DFT results

According to DFT-PBE, CdFeO2 [I4122, No. 98] (remark: doubtful: the cell and its end members may not have kept one structure) has an energy of mixing from FeO and CdO in the P42/mmc structure of -45.29 meV/atom.